Simulation summary

- CaMg(SO4)2 [P-3m1]: r²SCAN bulk-to-shear modulus ratio 1.98, longitudinal acoustic velocity 6.92 km/s, shear sound velocity 3.80 km/s, average sound speed v_avg 4.24 km/s, Debye temperature θD 545 K, minimal lattice thermal conductivity (k_min) 1.5 W/(m·K)